DFT results

With DFT (PBE), we obtain for perovskite cesium cadmium fluoride an atomic volume of 19 A^3/atom.
Calculations on monoclinic GeC3Si6 (Cm) (biaxial ε∥ = +1%, (001) plane) with GFN1-xTB (tight binding) yield an atomic volume of 16 A^3/atom.